{"compound": "Cl2HY", "space_group": "P6_3/mmc, no. 194", "system": "uniaxially strained by +1% along [1-100]", "method": "LDA", "electron effective mass m* [m_0]": 0.74}
{"compound": "HfNi4S4", "space_group": "I-42m", "system": "+1% biaxial strain in the (110) plane", "method": "PBEsol+DMFT", "largest lasting magnetic moment of any d shell in the paramagnetic regime [μ_B]": 0.562, "max. instantaneous d moment [μ_B]": 1.056, "quasiparticle mass renormalisation": 3.126}
{"compound": "Cu3NiPdSc", "space_group": "R3m, no. 160", "system": "ε_biax = +1.5% in the (0001) plane", "method": "r²SCAN", "atomic volume [Å³/atom]": 13.5}
{"compound": "LaNi7O12", "space_group": "Im-3, no. 204", "system": "at 6 GPa", "method": "HSE06", "calculated electronic band gap [eV]": 0.00}
{"compound": "Ni2Se3S", "space_group": "Cm", "method": "rev-vdW-DF2", "density of electronic states g(E) within roughly 0.4 eV on either side of the Fermi level [states/eV per atom]": 0.497, "total energy minus that of the C2/m configuration in which 42% of pairs are unlike [meV/atom]": -0.979}
{"compound": "AsS2", "space_group": "C2/m", "method": "rev-vdW-DF2", "hole conductivity effective mass (directional harmonic mean) [m_0]": 0.432}
{"compound": "Cu4Pt3", "space_group": "R3m, no. 160", "system": "at 6 GPa", "method": "PBEsol", "atomic volume [Å³/atom]": 12.8}
{"compound": "AgZnZr", "space_group": "P-62m, no. 189", "method": "r²SCAN", "density of electronic states g(E) within roughly 0.2 eV on either side of the Fermi level [states/eV per atom]": 0.757}